| Formula | Space group | System | Method | Remark | Result |
|---|---|---|---|---|---|
| Si–O bond cleavage by H3PO4 in the low-k organosilicate cluster model Si(CH3)2(OH)-OSiH3 in aqueous solution | - | adduct-free direct pathway, 1 M etchant, 3 added explicit waters | PBE0-D3(BJ)/SMD//B3LYP-D4 | this method missed its lab check; the change with temperature is unreliable | per-bond log10 TST rate (rate in s⁻¹) for 1 M etchant at T = 80 °C -2.7; per-bond log10 TST rate (rate in s⁻¹) for 1 M etchant at T = 160 °C -1.9 |
| magnesium aluminum oxide spinel | Fd-3m | Co_Mg center | r2SCAN with HSE06 band edges | such peaks were too low in GaN; this method missed its lab check on levels | PL band maximum ħω_max for radiative capture of a CBM electron in charge state +1 3.77 eV |